[r2SCAN+rVV10] a-SiO2 (4.1 Si-CH3/nm²), etch step (*O)3Si(CH3) + HCl(g) → (*O)2SiCl(CH3) + *OH (HCl breaking the Si-O back bond), at the silicon atom originally bound to oxygen at 1.61, 1.64 and 1.66 Å and to carbon at 1.84 Å, with the 1.66 Å bond being cleaved, 1.45 nm² slab model (remark: may include the release of crowding strain; one patch of a glass that a learned potential made; one site of one small amorphous model): Si–Cl distance of the newly created bond at the product geometry = 2.05 angstrom, O–H distance of the newly created bond at the product geometry = 0.97 angstrom